DFT results

[r2SCAN+rVV10] CsCdZn3As3 (Pmm2), neutral As vacancy (next to 2 Cd and 2 Zn), 32-atom cell (remark: doubtful: the moment doesn't fit the electron count, so bands are partly filled on this k-mesh): M_tot per cell = 0.584 μ_B, highest spin magnetic moment among all atomic sites = 0.089 μ_B
[DFT (PBEsol)] chalcopyrite AgAlTe2, W substituting for Al (W_Al), substitution level 1/8: M_tot per cell = 1 μ_B, highest spin magnetic moment among all atomic sites = 0.609 μ_B
[DFT (r2SCAN)] SiP2O7 (P21/c), Bi substituting for Si (Bi_Si), substitution level 1/4: M_tot per cell = 1 μ_B, highest spin magnetic moment among all atomic sites = 0.191 μ_B
[DFT (r2SCAN)] PbCd5S3Se3 (Cm), neutral Li interstitial, 36-atom cell (remark: doubtful: the moment doesn't fit the electron count, so bands are partly filled on this k-mesh): M_tot per cell = 0.750 μ_B, highest spin magnetic moment among all atomic sites = 0.118 μ_B
[DFT (r2SCAN)] RbLiAg2Br4 (I222), Zn substituting for Ag, 1 in 8: M_tot per cell = 1 μ_B, highest spin magnetic moment among all atomic sites = 0.223 μ_B
[AM05] α-CuGaO2, Pd substituting for Cu (Pd_Cu), 25% Pd doping (remark: doubtful): M_tot per cell = 0.000 μ_B, highest spin magnetic moment among all atomic sites = 0.000 μ_B
[DFT (r2SCAN)] Ba5Nb4O15 (P-3m1), Hf substituting for Nb (3-fold site), 1 in 4: M_tot per cell = 1.001 μ_B, highest spin magnetic moment among all atomic sites = 0.274 μ_B
[DFT (r2SCAN)] KIBr2 (R-3m), Se substituting for Br, 1 in 14: M_tot per cell = 1 μ_B, highest spin magnetic moment among all atomic sites = 0.398 μ_B
[r2SCAN+D3(BJ)-ATM] MgCdZn2O4 (Pmm2), neutral Zn vacancy (V_Zn), supercell size: 32 atoms: M_tot per cell = 2 μ_B, highest spin magnetic moment among all atomic sites = 0.285 μ_B
[r2SCAN+rVV10] titanite-type CaAlSiO4F, Ge substituting for Al (Ge_Al), substitution level 1/6: M_tot per cell = 1 μ_B, highest spin magnetic moment among all atomic sites = 0.302 μ_B
[DFT (r2SCAN)] C40 CrSi2, Ta substituting for Cr (Ta_Cr), substitution level 1/9: M_tot per cell = 0.938 μ_B, highest spin magnetic moment among all atomic sites = 0.332 μ_B
[DFT (PBEsol)] MnI2O6 (P21), N substituting for O (site 6 of 6), 8.33% N (remark: not the ground state): M_tot per cell = 9 μ_B, highest spin magnetic moment among all atomic sites = 4.183 μ_B
[DFT (PBEsol)] BiAs2S4 (P1), Ge substituting for Bi (Ge_Bi) (site 1 of 2), substitution level 1/4: M_tot per cell = 0.999 μ_B, highest spin magnetic moment among all atomic sites = 0.152 μ_B
[DFT (PBEsol)] In7AlP6As2 (R3m), neutral P vacancy (site 6 of 6), 48-atom cell (remark: doubtful): M_tot per cell = 0.210 μ_B, highest spin magnetic moment among all atomic sites = 0.015 μ_B
[DFT (PBEsol)] Mg3HgSe4 (Pmn21), Au substituting for Hg, 1 in 4: M_tot per cell = 1 μ_B, highest spin magnetic moment among all atomic sites = 0.232 μ_B
[TASK] Al6P3AsSb2 (P3m1), Ge substituting for Al (Ge_Al) (site 4 of 6), substitution level 1/18 (remark: doubtful: the moment doesn't fit the electron count, so bands are partly filled on this k-mesh): M_tot per cell = 0.594 μ_B, highest spin magnetic moment among all atomic sites = 0.080 μ_B
[GAM] MnS2O6F2 (P-3), neutral Mn antisite on the S site (Mn_S), supercell size: 33 atoms: M_tot per cell = 16 μ_B, highest spin magnetic moment among all atomic sites = 4.412 μ_B
[optB88-vdW] ScTaO4 (P2/m), neutral Ta antisite on the Sc site (Ta_Sc), supercell size: 24 atoms (remark: doubtful: the k-mesh, or the interpolation on it, may be too coarse): M_tot per cell = 0.489 μ_B, highest spin magnetic moment among all atomic sites = 0.397 μ_B
[vdW-DF2] Sr2HgO2Br2 (C2/m), In substituting for Hg (In_Hg), substitution level 1/4: M_tot per cell = 0.958 μ_B, highest spin magnetic moment among all atomic sites = 0.243 μ_B
[mBJ] PtN2 (Pa-3), Mn substituting for Pt, 6.25% Mn: M_tot per cell = 3 μ_B, highest spin magnetic moment among all atomic sites = 2.804 μ_B
[SCAN+rVV10] LiLa2FeO6 (R-3), Cd substituting for Li (Cd_Li), substitution level 1/4 (remark: not the ground state): M_tot per cell = 11 μ_B, highest spin magnetic moment among all atomic sites = 2.347 μ_B
[r2SCAN+D3(BJ)] YOCl (R-3m), S substituting for Cl (S_Cl), substitution level 1/8: M_tot per cell = 1 μ_B
[DFT (r2SCAN)] Rb2K2HgP2 (R-3m), Al substituting for Hg (Al_Hg), substitution level 1/4 (remark: doubtful: the moment doesn't fit the electron count, so bands are partly filled on this k-mesh): M_tot per cell = 0.749 μ_B, highest spin magnetic moment among all atomic sites = 0.033 μ_B
[DFT (PBEsol)] Al4CO4 (Cmc21), Re substituting for Al (Re_Al) (site 3 of 3), substitution level 1/16: M_tot per cell = 2 μ_B
[DFT (r2SCAN)] Ca2Ta2O7 (Fd-3m), Au substituting for Ca, 1 in 8: M_tot per cell = 0.999 μ_B, highest spin magnetic moment among all atomic sites = 0.570 μ_B
[DFT (r2SCAN)] cubic SrTiO3 (Pm-3m), Au substituting for Ti (Au_Ti), 12.5% Au doping (remark: doubtful): M_tot per cell = 0.407 μ_B, highest spin magnetic moment among all atomic sites = 0.195 μ_B
[DFT (PBEsol)] Fr3IrF6 (Fm-3m), neutral F vacancy, 30-atom cell: M_tot per cell = 1 μ_B
[DFT (PBEsol)] Ca2TiO4 (Fddd), neutral Ti vacancy, 28-atom cell (remark: doubtful: the run may have ended in a false, metastable or unconverged electronic or spin state): M_tot per cell = 4 μ_B, highest spin magnetic moment among all atomic sites = 0.935 μ_B
[optB86b-vdW] filled skutterudite CeFe4As12, neutral interstitial N (N_i), supercell size: 34 atoms: M_tot per cell = 0.922 μ_B, highest spin magnetic moment among all atomic sites = 0.168 μ_B
[DFT (PBEsol)] TlMnSbI6 (P312), neutral H interstitial, 27-atom cell: M_tot per cell = 14 μ_B, highest spin magnetic moment among all atomic sites = 4.431 μ_B
[DFT (r2SCAN)] Sn3Ge12Si (P3m1), Al substituting for Sn (Al_Sn) (site 2 of 3), substitution level 1/9 (remark: doubtful): M_tot per cell = 0.321 μ_B, highest spin magnetic moment among all atomic sites = 0.029 μ_B
[DFT (r2SCAN)] BaCoP2O7 (P-1), Si substituting for P (Si_P) (site 1 of 2), substitution level 1/12: M_tot per cell = 19 μ_B, highest spin magnetic moment among all atomic sites = 2.765 μ_B